Relaxed structures from a DFT study of Co(CH3C(O)CC(CH3)O)(acac)2 adsorbed on Co/Si-terminated CoSi2(110)

They can include metastable forms and reference structures, such as a clean host or a free molecule. Learned potentials proposed many of the starting structures, and made any amorphous part.

A slab (C15Co41H20O6Si80), relaxed in rev-vdW-DF2 with the first 72 atoms held:
162
Lattice="13.1029 0 0 -4.3676 12.3535 0 0 0 27.5" pbc="T T F"
Co 0 0 6
Co 6.551 0 6
Si 2.184 0.772 6
Si 8.735 0.772 6
Si 0 2.316 6
Si 6.551 2.316 6
Co 2.184 3.088 6
Co 8.735 3.088 6
Si 4.368 3.861 6
Si 10.919 3.861 6
Si 2.184 5.405 6
Si 8.735 5.405 6
Co -2.184 6.177 6
Co 4.368 6.177 6
Si 0 6.949 6
Si 6.551 6.949 6
Si -2.184 8.493 6
Si 4.368 8.493 6
Co 0 9.265 6
Co 6.552 9.265 6
Si 2.184 10.037 6
Si 8.735 10.037 6
Si 0 11.581 6
Si 6.551 11.581 6
Co 3.276 0 7.891
Co 9.827 0 7.891
Si 5.46 0.772 7.891
Si 12.011 0.772 7.891
Si 3.276 2.316 7.891
Si 9.827 2.316 7.891
Co -1.092 3.088 7.891
Co 5.459 3.088 7.891
Si 1.092 3.861 7.891
Si 7.643 3.861 7.891
Si -1.092 5.405 7.891
Si 5.46 5.405 7.891
Co 1.092 6.177 7.891
Co 7.643 6.177 7.891
Si 3.276 6.949 7.891
Si 9.827 6.949 7.891
Si 1.092 8.493 7.891
Si 7.643 8.493 7.891
Co -3.276 9.265 7.891
Co 3.276 9.265 7.891
Si -1.092 10.037 7.891
Si 5.46 10.037 7.891
Si -3.276 11.581 7.891
Si 3.276 11.581 7.891
Co 0 0 9.783
Co 6.551 0 9.783
Si 2.184 0.772 9.783
Si 8.735 0.772 9.783
Si 0 2.316 9.783
Si 6.551 2.316 9.783
Co 2.184 3.088 9.783
Co 8.735 3.088 9.783
Si 4.368 3.861 9.783
Si 10.919 3.861 9.783
Si 2.184 5.405 9.783
Si 8.735 5.405 9.783
Co -2.184 6.177 9.783
Co 4.368 6.177 9.783
Si 0 6.949 9.783
Si 6.551 6.949 9.783
Si -2.184 8.493 9.783
Si 4.368 8.493 9.783
Co 0 9.265 9.783
Co 6.552 9.265 9.783
Si 2.184 10.037 9.783
Si 8.735 10.037 9.783
Si 0 11.581 9.783
Si 6.551 11.581 9.783
Co 3.281 0.021 11.629
Si 5.446 0.817 11.641
Co 5.414 3.105 11.6
Co 7.641 6.16 11.618
Si 9.785 6.973 11.608
Co 9.818 9.271 11.609
Co 5.49 12.321 11.603
Si 12.012 0.724 11.683
Si 3.226 2.332 11.706
Si 9.793 2.262 11.687
Si 7.603 3.848 11.666
Si 1.053 3.859 11.655
Si -1.118 5.386 11.697
Si 5.441 5.42 11.71
Co 1.09 6.216 11.749
Si 3.341 6.959 11.71
Si 7.628 8.49 11.686
Co 3.248 9.285 11.749
Si 5.473 10.021 11.698
Si -1.092 10.061 11.713
Si -3.261 11.576 11.687
Si 3.312 11.63 11.661
Co 11.984 3.067 11.767
Si 1.049 8.574 11.792
Si 2.321 5.407 13.416
Co 10.77 6.233 13.432
Co 6.657 0.309 13.484
Si 2.194 0.747 13.543
Si 0.057 2.193 13.521
Co 8.534 2.911 13.519
Si 4.317 3.776 13.514
Si 10.704 3.862 13.498
Si 6.66 6.914 13.526
Si -0.155 7.051 13.462
Si 2.141 10.359 13.481
Co 8.753 12.285 13.538
Si 8.929 0.651 13.596
Co 2.129 3.156 13.629
Si 8.626 5.281 13.605
Si 4.331 8.42 13.561
Si -2.242 8.545 13.554
Co 6.523 9.2 13.57
Si 8.731 9.975 13.555
Si 6.556 11.533 13.552
Si 0.058 11.791 13.589
Si 6.288 2.531 13.719
Co 4.504 6.099 13.7
Co -0.081 9.418 13.706
O 3.153 8.308 14.907
C 0.549 3.398 14.999
O 11.288 3.89 15.124
O 0.631 7.017 15.076
C 2.496 9.553 15.225
Co 2.504 6.464 15.449
C 0.182 8.305 15.527
C 1.036 9.415 15.531
C -0.566 3.935 15.622
C 1.853 3.523 15.705
O 4.329 6.076 15.707
H 4.309 10.474 15.954
H 0.665 10.245 16.142
H 6.388 4.595 16.24
O 2.222 4.699 16.174
H -1.74 7.55 16.183
H 1.947 1.419 16.269
H 6.987 6.251 16.348
C 3.272 10.311 16.286
H 3.462 2.334 16.545
C -0.923 8.196 16.541
H 2.817 11.297 16.466
C 2.365 2.387 16.574
C 6.329 5.516 16.842
H -1.341 9.187 16.769
C 4.923 6.023 16.867
C -0.602 4.439 17.033
H -1.063 5.437 17.043
H 3.282 9.74 17.23
O 2.192 7.15 17.296
H 0.388 4.506 17.491
H -0.5 7.757 17.461
H 2.06 2.599 17.615
H -1.258 3.776 17.62
H 6.703 5.329 17.855
C 4.324 6.405 18.064
C 3.028 6.949 18.229
H 4.93 6.287 18.961
C 2.569 7.336 19.614
H 2.208 8.375 19.603
H 1.717 6.7 19.899
H 3.361 7.233 20.365

A slab (C15Co41H20O6Si80, net moment 1.1 μB), relaxed in rev-vdW-DF2 with the first 72 atoms held:
162
Lattice="13.1029 0 0 -4.3676 12.3535 0 0 0 27.5" pbc="T T F"
Co 0 0 6
Co 6.551 0 6
Si 2.184 0.772 6
Si 8.735 0.772 6
Si 0 2.316 6
Si 6.551 2.316 6
Co 2.184 3.088 6
Co 8.735 3.088 6
Si 4.368 3.861 6
Si 10.919 3.861 6
Si 2.184 5.405 6
Si 8.735 5.405 6
Co -2.184 6.177 6
Co 4.368 6.177 6
Si 0 6.949 6
Si 6.551 6.949 6
Si -2.184 8.493 6
Si 4.368 8.493 6
Co 0 9.265 6
Co 6.552 9.265 6
Si 2.184 10.037 6
Si 8.735 10.037 6
Si 0 11.581 6
Si 6.551 11.581 6
Co 3.276 0 7.891
Co 9.827 0 7.891
Si 5.46 0.772 7.891
Si 12.011 0.772 7.891
Si 3.276 2.316 7.891
Si 9.827 2.316 7.891
Co -1.092 3.088 7.891
Co 5.459 3.088 7.891
Si 1.092 3.861 7.891
Si 7.643 3.861 7.891
Si -1.092 5.405 7.891
Si 5.46 5.405 7.891
Co 1.092 6.177 7.891
Co 7.643 6.177 7.891
Si 3.276 6.949 7.891
Si 9.827 6.949 7.891
Si 1.092 8.493 7.891
Si 7.643 8.493 7.891
Co -3.276 9.265 7.891
Co 3.276 9.265 7.891
Si -1.092 10.037 7.891
Si 5.46 10.037 7.891
Si -3.276 11.581 7.891
Si 3.276 11.581 7.891
Co 0 0 9.783
Co 6.551 0 9.783
Si 2.184 0.772 9.783
Si 8.735 0.772 9.783
Si 0 2.316 9.783
Si 6.551 2.316 9.783
Co 2.184 3.088 9.783
Co 8.735 3.088 9.783
Si 4.368 3.861 9.783
Si 10.919 3.861 9.783
Si 2.184 5.405 9.783
Si 8.735 5.405 9.783
Co -2.184 6.177 9.783
Co 4.368 6.177 9.783
Si 0 6.949 9.783
Si 6.551 6.949 9.783
Si -2.184 8.493 9.783
Si 4.368 8.493 9.783
Co 0 9.265 9.783
Co 6.552 9.265 9.783
Si 2.184 10.037 9.783
Si 8.735 10.037 9.783
Si 0 11.581 9.783
Si 6.551 11.581 9.783
Co 3.287 0.018 11.605
Co -1.057 3.105 11.65
Co 5.513 3.061 11.605
Si 5.475 5.346 11.634
Co 1.058 6.195 11.6
Co 7.629 6.163 11.622
Co -3.278 9.271 11.608
Si -3.25 11.581 11.645
Si 5.49 0.752 11.736
Si 12.02 0.79 11.684
Si 3.316 2.332 11.674
Si 9.854 2.328 11.692
Si 1.125 3.895 11.697
Si 7.711 3.85 11.726
Si -1.094 5.454 11.689
Si 3.231 6.894 11.653
Si 9.797 6.962 11.675
Si 1.078 8.5 11.702
Si 7.633 8.479 11.717
Co 3.304 9.247 11.745
Si -1.092 10.041 11.674
Si 3.217 11.584 11.746
Si 5.504 9.985 11.798
Co 5.437 12.341 11.793
Si 10.936 3.993 13.422
Si 4.425 8.142 13.44
Co 0.099 0.009 13.477
Si 8.615 0.822 13.529
Si 0.166 2.304 13.473
Si 6.628 2.416 13.541
Co 2.357 3.228 13.544
Co 4.256 5.835 13.466
Co 10.868 6.269 13.523
Si 8.771 10.037 13.55
Si 6.672 11.527 13.538
Si -0.109 11.603 13.512
Si 2.275 0.852 13.602
Si 1.982 5.505 13.588
Si 8.694 5.479 13.586
Si 6.484 6.721 13.584
Si -0.011 6.984 13.552
Si -2.228 8.576 13.573
Co -0.01 9.314 13.554
Si 2.191 10.072 13.564
Co 6.425 0.059 13.732
Co 8.874 3.109 13.673
Si 4.614 3.614 13.717
Co 6.613 9.11 13.705
O -1.076 3.217 14.67
O 3.256 10.035 14.955
O 5.824 11.456 15.115
C 4.01 8.834 15.197
C 9.857 2.696 15.347
C 5.463 9.052 15.537
Co 3.909 11.989 15.508
C 6.288 10.18 15.558
C 11.171 2.674 15.652
O 2.042 12.319 15.726
H 2.269 7.753 15.878
H 5.863 8.223 16.129
C 3.294 7.967 16.218
H 8.184 10.983 16.223
H 4.242 1.234 16.307
H -0.667 11.904 16.311
C 8.865 2.476 16.383
H 3.815 7.007 16.35
H -0.494 1.435 16.62
O 8.328 1.367 16.59
H 8.282 4.529 16.649
C 7.387 10.31 16.576
C 4.334 0.279 16.846
H 7.832 9.333 16.808
C 1.393 12.178 16.845
C 11.88 2.224 16.879
H 3.245 8.489 17.189
H -0.658 3.05 17.343
C 8.48 3.638 17.261
O 4.196 11.188 17.284
H 6.947 10.74 17.493
H 11.172 1.803 17.606
H 3.955 0.386 17.87
H 7.601 3.385 17.866
H 9.327 3.882 17.924
C 1.963 11.649 18.003
C 3.285 11.18 18.171
H 1.309 11.594 18.872
H 4.082 9.596 19.378
C 3.695 10.617 19.512
H 4.517 11.223 19.922
H 2.867 10.598 20.231

A slab (C15Co41H20O6Si80, net moment 1.2 μB), relaxed in rev-vdW-DF2 with the first 72 atoms held:
162
Lattice="13.1029 0 0 -4.3676 12.3535 0 0 0 27.5" pbc="T T F"
Co 0 0 6
Co 6.551 0 6
Si 2.184 0.772 6
Si 8.735 0.772 6
Si 0 2.316 6
Si 6.551 2.316 6
Co 2.184 3.088 6
Co 8.735 3.088 6
Si 4.368 3.861 6
Si 10.919 3.861 6
Si 2.184 5.405 6
Si 8.735 5.405 6
Co -2.184 6.177 6
Co 4.368 6.177 6
Si 0 6.949 6
Si 6.551 6.949 6
Si -2.184 8.493 6
Si 4.368 8.493 6
Co 0 9.265 6
Co 6.552 9.265 6
Si 2.184 10.037 6
Si 8.735 10.037 6
Si 0 11.581 6
Si 6.551 11.581 6
Co 3.276 0 7.891
Co 9.827 0 7.891
Si 5.46 0.772 7.891
Si 12.011 0.772 7.891
Si 3.276 2.316 7.891
Si 9.827 2.316 7.891
Co -1.092 3.088 7.891
Co 5.459 3.088 7.891
Si 1.092 3.861 7.891
Si 7.643 3.861 7.891
Si -1.092 5.405 7.891
Si 5.46 5.405 7.891
Co 1.092 6.177 7.891
Co 7.643 6.177 7.891
Si 3.276 6.949 7.891
Si 9.827 6.949 7.891
Si 1.092 8.493 7.891
Si 7.643 8.493 7.891
Co -3.276 9.265 7.891
Co 3.276 9.265 7.891
Si -1.092 10.037 7.891
Si 5.46 10.037 7.891
Si -3.276 11.581 7.891
Si 3.276 11.581 7.891
Co 0 0 9.783
Co 6.551 0 9.783
Si 2.184 0.772 9.783
Si 8.735 0.772 9.783
Si 0 2.316 9.783
Si 6.551 2.316 9.783
Co 2.184 3.088 9.783
Co 8.735 3.088 9.783
Si 4.368 3.861 9.783
Si 10.919 3.861 9.783
Si 2.184 5.405 9.783
Si 8.735 5.405 9.783
Co -2.184 6.177 9.783
Co 4.368 6.177 9.783
Si 0 6.949 9.783
Si 6.551 6.949 9.783
Si -2.184 8.493 9.783
Si 4.368 8.493 9.783
Co 0 9.265 9.783
Co 6.552 9.265 9.783
Si 2.184 10.037 9.783
Si 8.735 10.037 9.783
Si 0 11.581 9.783
Si 6.551 11.581 9.783
Co -1.076 3.115 11.613
Co 5.454 3.106 11.631
Co 1.129 6.146 11.597
Co 9.793 9.297 11.582
Si -1.132 10.027 11.649
Co -1.09 12.343 11.637
Si 5.45 0.777 11.705
Si 12.019 0.798 11.699
Si 3.272 2.31 11.706
Si 9.86 2.341 11.668
Si 1.131 3.841 11.713
Si 7.636 3.858 11.654
Si -1.061 5.428 11.685
Si 5.434 5.423 11.71
Co 7.664 6.182 11.704
Si 3.302 6.933 11.713
Si 9.863 6.995 11.67
Si 1.061 8.43 11.662
Si 7.634 8.506 11.707
Co 3.246 9.291 11.733
Si 5.487 10.013 11.697
Si -3.285 11.613 11.688
Si 3.203 11.608 11.794
Co 5.435 12.345 11.763
Si 8.932 5.416 13.447
Co 0.032 0.041 13.543
Si 8.637 0.861 13.507
Si -0.011 2.376 13.531
Si 6.573 2.365 13.539
Co 8.764 3.161 13.484
Si 2.188 5.405 13.542
Co -2.052 6.342 13.543
Si 4.441 8.613 13.511
Co -0.216 9.056 13.492
Si 1.894 9.983 13.465
Si 6.632 11.432 13.469
Si 2.235 0.766 13.564
Co 2.222 3.08 13.586
Si 4.4 3.852 13.556
Si 10.986 3.918 13.572
Co 4.409 6.246 13.634
Si 0.211 6.803 13.626
Si 6.62 6.898 13.568
Si -2.421 8.615 13.59
Si 8.806 10.088 13.554
Si -0.154 11.439 13.576
Co 6.379 0.031 13.688
Co 6.662 9.17 13.684
O 4.137 9.616 14.938
O 8.834 0.169 15.103
C 2.733 9.893 15.218
C 6.687 7.689 15.315
O 4.582 6.57 15.523
Co 5.702 10.779 15.508
C 7.495 0.149 15.559
C 2.39 11.318 15.551
H 9.411 7.033 15.668
H 2.404 7.878 15.937
O 7.153 11.906 15.988
C 5.544 7.223 16.061
H 1.473 11.377 16.146
H 7.534 2.217 16.193
C 7.726 8.298 16.198
C 2.21 8.914 16.254
H 1.122 9.034 16.375
C 8.978 7.543 16.541
C 7.208 1.233 16.561
H -0.352 1.861 16.624
H 6.138 1.28 16.805
O 7.46 9.354 16.783
H 0.673 0.441 16.869
H 9.718 8.209 17.004
C 11.686 0.083 17.148
H 2.706 9.095 17.221
C -0.21 0.971 17.259
H 8.7 6.751 17.26
O 4.889 10.775 17.261
H 7.781 1.014 17.48
C 5.41 7.403 17.55
H 5.123 8.445 17.76
H 4.633 6.724 17.919
H 6.354 7.215 18.081
H -0.026 1.291 18.291
C 5.347 11.416 18.271
C 6.482 12.239 18.256
H 11.123 0.387 19.183
H 3.503 11.398 19.369
C 4.574 11.225 19.552
H 4.679 10.181 19.887
H 4.921 11.889 20.352

A slab (C15Co41H20O6Si80, net moment 1.3 μB), relaxed in rev-vdW-DF2 with the first 72 atoms held:
162
Lattice="13.1029 0 0 -4.3676 12.3535 0 0 0 27.5" pbc="T T F"
Co 0 0 6
Co 6.551 0 6
Si 2.184 0.772 6
Si 8.735 0.772 6
Si 0 2.316 6
Si 6.551 2.316 6
Co 2.184 3.088 6
Co 8.735 3.088 6
Si 4.368 3.861 6
Si 10.919 3.861 6
Si 2.184 5.405 6
Si 8.735 5.405 6
Co -2.184 6.177 6
Co 4.368 6.177 6
Si 0 6.949 6
Si 6.551 6.949 6
Si -2.184 8.493 6
Si 4.368 8.493 6
Co 0 9.265 6
Co 6.552 9.265 6
Si 2.184 10.037 6
Si 8.735 10.037 6
Si 0 11.581 6
Si 6.551 11.581 6
Co 3.276 0 7.891
Co 9.827 0 7.891
Si 5.46 0.772 7.891
Si 12.011 0.772 7.891
Si 3.276 2.316 7.891
Si 9.827 2.316 7.891
Co -1.092 3.088 7.891
Co 5.459 3.088 7.891
Si 1.092 3.861 7.891
Si 7.643 3.861 7.891
Si -1.092 5.405 7.891
Si 5.46 5.405 7.891
Co 1.092 6.177 7.891
Co 7.643 6.177 7.891
Si 3.276 6.949 7.891
Si 9.827 6.949 7.891
Si 1.092 8.493 7.891
Si 7.643 8.493 7.891
Co -3.276 9.265 7.891
Co 3.276 9.265 7.891
Si -1.092 10.037 7.891
Si 5.46 10.037 7.891
Si -3.276 11.581 7.891
Si 3.276 11.581 7.891
Co 0 0 9.783
Co 6.551 0 9.783
Si 2.184 0.772 9.783
Si 8.735 0.772 9.783
Si 0 2.316 9.783
Si 6.551 2.316 9.783
Co 2.184 3.088 9.783
Co 8.735 3.088 9.783
Si 4.368 3.861 9.783
Si 10.919 3.861 9.783
Si 2.184 5.405 9.783
Si 8.735 5.405 9.783
Co -2.184 6.177 9.783
Co 4.368 6.177 9.783
Si 0 6.949 9.783
Si 6.551 6.949 9.783
Si -2.184 8.493 9.783
Si 4.368 8.493 9.783
Co 0 9.265 9.783
Co 6.552 9.265 9.783
Si 2.184 10.037 9.783
Si 8.735 10.037 9.783
Si 0 11.581 9.783
Si 6.551 11.581 9.783
Co 3.283 0.015 11.621
Si 5.444 0.828 11.632
Co 5.423 3.116 11.597
Co 7.634 6.159 11.619
Si 9.783 6.965 11.61
Co 9.82 9.263 11.612
Co 5.492 12.321 11.6
Si 12.013 0.723 11.683
Si 3.237 2.327 11.691
Si 9.796 2.262 11.681
Si 7.611 3.849 11.668
Si 1.056 3.858 11.658
Si -1.118 5.388 11.697
Si 5.43 5.428 11.729
Co 1.087 6.219 11.749
Si 3.332 6.958 11.731
Si 7.629 8.486 11.682
Si 5.473 10.018 11.704
Si -1.091 10.06 11.706
Si -3.259 11.569 11.68
Si 3.316 11.633 11.656
Co 11.987 3.066 11.771
Si 1.053 8.578 11.788
Co 3.25 9.284 11.756
Si 2.293 5.383 13.434
Co 10.778 6.243 13.436
Co 6.665 0.342 13.47
Si 2.188 0.739 13.524
Si 0.05 2.175 13.531
Co 8.55 2.917 13.524
Si 4.317 3.776 13.505
Si 10.716 3.869 13.498
Si 6.639 6.906 13.529
Si -0.149 7.073 13.461
Si 2.141 10.387 13.467
Si 6.556 11.525 13.548
Co 8.754 12.268 13.53
Si 8.94 0.659 13.591
Co 2.141 3.117 13.585
Si 8.634 5.29 13.6
Si 4.331 8.443 13.59
Si -2.224 8.555 13.553
Co 6.536 9.19 13.566
Si 8.735 9.965 13.56
Si 0.07 11.819 13.584
Si 6.3 2.555 13.722
Co 4.474 6.101 13.741
Co -0.065 9.451 13.696
C 0.538 3.319 15.033
O 3.264 8.438 14.98
O 11.322 3.989 15.12
O 0.632 7.063 15.059
C 2.53 9.651 15.219
Co 2.521 6.409 15.456
C 0.21 8.352 15.526
C 1.07 9.455 15.535
C -0.545 3.952 15.636
O 4.365 6.032 15.721
C 1.804 3.348 15.814
H 4.276 10.696 15.942
H 0.68 10.284 16.136
H 1.807 1.2 16.224
O 2.261 4.469 16.233
H -1.713 7.602 16.191
H 6.511 4.677 16.277
C 3.245 10.488 16.266
H 7.029 6.363 16.362
H 2.735 11.451 16.417
H 3.367 2.033 16.535
C -0.902 8.261 16.537
C 2.273 2.128 16.581
H -1.327 9.254 16.739
C 6.404 5.604 16.862
C 4.974 6.041 16.871
C -0.549 4.512 17.027
H -0.56 5.61 16.971
H 3.276 9.94 17.224
O 2.174 7.03 17.272
H -1.472 4.19 17.531
H -0.485 7.85 17.472
H 1.993 2.285 17.639
H 0.332 4.225 17.61
H 6.78 5.451 17.88
C 4.354 6.436 18.056
C 3.034 6.919 18.204
H 4.965 6.387 18.956
H 2.279 8.427 19.525
C 2.565 7.365 19.567
H 1.663 6.798 19.843
H 3.33 7.23 20.341
